Computed values

We ran DFT-r2SCAN on CuPd6Y2Lu7 (P4/mmm, #123) and found that its heat of formation is -0.71 eV atom⁻¹.
We ran r²SCAN+rVV10 on KTh2Se6 (I4/mmm) and found that its heat of formation is -1.53 eV atom⁻¹.
When Zn2GeO4 (Pbam) is calculated with DFT-r2SCAN, the heat of formation is -1.67 eV atom⁻¹.
When L21 AlNi2Sc is calculated with DFT-r2SCAN, the heat of formation is -0.62 eV atom⁻¹.